Simulation summary

## reaction Mo(PhEt)2* → Mo(cyclo[C(CHCH3)CHCHCHCHCH])(PhEt)* + H* on Mo(110) precovered with 4.6 NH per nm², 1.75 nm² cell, PhEt: ethylbenzene
rev-vdW-DF2 results
remark: this method missed its lab check on clean surfaces' barriers; the barrier may be far too high, as the path may not begin at the reactant's lowest pose
activation barrier from the adsorbed reactant: 0.41 eV

## the reaction Ru(cymene)(chd)* → Ru(cymene)* + chd* on Ru(0001) precovered with 5.7 NH per nm², 1.59 nm² cell, chd: 1,3-cyclohexadiene, cymene: p-cymene
rev-vdW-DF2 results
remark: this method missed its lab check on clean surfaces' barriers; the barrier may be too high, as the path starts above the reactants' lowest state
activation barrier from the adsorbed reactant: 2.42 eV
energy of the transition state relative to the gas-phase reactant: 1.31 eV

## IrF6(ads) → IrF5(ads) + F(ads) on the Ir(100) surface
optB88-vdW//rev-vdW-DF2 results
remark: the same calculation in rev-vdW-DF2 missed its lab check
activation barrier from the adsorbed reactant: 0.07 eV
energy of the transition state relative to the gas-phase reactant: -2.51 eV

## the reaction Rh(hfac)(CO)2* → Rh(CF3C(O)CC(CF3)O)(CO)2* + H* on Rh(111) precovered with 11.4 Al per nm², 1.57 nm² cell, hfac: hexafluoroacetylacetonate
r²SCAN+rVV10//rev-vdW-DF2 results
remark: the same calculation in rev-vdW-DF2 missed its lab check on clean surfaces' barriers; the surface itself rearranges; it may split as it lands; the layer has a lower arrangement that the search missed; the layer rearranges into a higher form than its reference, and a lower one may exist; the search may have missed a lower arrangement of the layer; the slab's lower magnetic state isn't used
activation barrier from the adsorbed reactant: 2.28 eV